{"formula": "the reaction HCOOH* → COOH* + H* on Mo(321) precovered with 1.8 acac per nm²", "case": "1.67 nm² cell, acac: acetylacetonate", "xc": "RPBE//rev-vdW-DF2", "remark": "the layer has a lower arrangement that the search missed", "reaction barrier measured from the adsorbed reactant [eV]": 0.41, "reverse activation energy relative to the separately adsorbed products [eV]": 0.64}
{"formula": "SiH3N(CH3)2* → SiH2N(CH3)2* + H* over Si-terminated tetragonal MoSi2(112) in the presence of 4.0 N(CH3)2 per nm²", "case": "lateral cell area: 1.24 nm²", "xc": "r2SCAN+rVV10//rev-vdW-DF2", "remark": "the same calculation in rev-vdW-DF2 missed its lab check on clean surfaces' barriers; the surface itself rearranges", "reaction barrier measured from the adsorbed reactant [eV]": 1.11, "apparent activation energy relative to the gas-phase reactant [eV]": 0.71}
{"formula": "loss of one H atom from adsorbed CH3CH2CH2 to the surface, forming CH3CHCH2* and H*, on Si-terminated Mo5Si3(110)", "xc": "rev-vdW-DF2", "remark": "this method missed its lab check", "reaction barrier measured from the adsorbed reactant [eV]": 1.11}
{"formula": "reaction Rh(hfac)(CO)2* → Rh(CO)2* + hfac* on Rh(211) precovered with 10.1 H per nm²", "case": "1.78 nm² cell, hfac: hexafluoroacetylacetonate", "xc": "RPBE//rev-vdW-DF2", "remark": "the barrier may be far too high, as the path may not begin at the reactant's lowest pose; DFT didn't follow the whole path; the reactant is unbound in this method, so this means little", "reaction barrier measured from the adsorbed reactant [eV]": 0.64}
{"formula": "the reaction Al(N(CH3)2)F2* → AlF2* + N(CH3)2* on Al-terminated Ni2Al3(10-11)", "xc": "RPBE//rev-vdW-DF2", "remark": "the barrier may be far too high, as the path may not begin at the reactant's lowest pose", "reaction barrier measured from the adsorbed reactant [eV]": 1.07, "apparent activation energy relative to the gas-phase reactant [eV]": -0.88}
{"formula": "elementary step (CH3)2NNH2* → N(CH3)2* + NH2* on the Ir(111) surface precovered by acetylacetonate (3.1 per nm²)", "case": "1.61 nm² cell, acac: acetylacetonate", "xc": "optB88-vdW//rev-vdW-DF2", "remark": "the same calculation in rev-vdW-DF2 missed its lab check on clean surfaces' barriers; the layer has a lower arrangement that the search missed; the layer rearranges into a higher form than its reference, and a lower one may exist; the search may have missed a lower arrangement of the layer", "reaction barrier measured from the adsorbed reactant [eV]": 0.42}
{"formula": "reaction Si2Cl6* → 2 SiCl3* on Co/Si-terminated CoSi(100) precovered with 1.3 iPr-amd per nm²", "case": "1.56 nm² cell, iPr-amd: N,N'-diisopropylacetamidinate", "xc": "r2SCAN+rVV10//rev-vdW-DF2", "remark": "the same calculation in rev-vdW-DF2 missed its lab check on clean surfaces' barriers; only an estimate, as no saddle converged; the slab's lower magnetic state isn't used", "reaction barrier measured from the adsorbed reactant [eV]": 0.48, "apparent activation energy relative to the gas-phase reactant [eV]": -1.04}
{"formula": "CH2C* → CHC* + H* step on the (001) face of Al/Cu-terminated η2-CuAl, indexed with b < c < a", "xc": "RPBE//rev-vdW-DF2", "reaction barrier measured from the adsorbed reactant [eV]": 1.21}